Compound; Case; Method; Remark; Result
gaseous Si(OMe)3(OAc)⁻; doublet, anion of: (acetato)trimethoxysilane; ωB97X-D3(BJ); the ion is at best metastable; "highest Hirshfeld spin population on any one OMe ligand 0.01; Hirshfeld spin population on the acetato ligand 0.94"
Ga2O3 in the amorphous state; "Ga atom (bonded to 4 O; 3.60 Å from the defect) at an O vacancy (charge 0; the missing O was bonded to 3 Ga; nearest metals Ga at 1.5 Å, Ga at 1.6 Å, Ga at 2.5 Å, Ga at 3.3 Å and Ga at 3.3 Å)"; r2SCAN; "such values missed their lab check; a learned potential made the glass"; "⁷¹Ga quadrupole coupling C_Q (eQV_zz/h) -21.7 MHz; quadrupolar asymmetry parameter η_Q 0.74"